DFT results

Calculations on CsCl-type HfCo with r2SCAN0 yield a spin magnetic moment μS on the hafnium atom of 0.35 μ_B and a spin magnetic moment μS on the cobalt atom of 1.84 μ_B.
Calculations on C15 HfZn2 (space group Fd-3m, cubic) with HSE06 yield a spin magnetic moment μS on the hafnium atom of 0.68 μ_B.
With RPBE, we obtain for C15 HfCo2 (space group Fd-3m) a spin magnetic moment μS on the hafnium atom of 0.17 μ_B and a spin magnetic moment μS on the cobalt atom of 0.92 μ_B.
With RPBE, we obtain for C14 HfMn2 a spin magnetic moment μS on the hafnium atom of 0.03 μ_B and a spin magnetic moment μS on the manganese atom of 1.55 μ_B.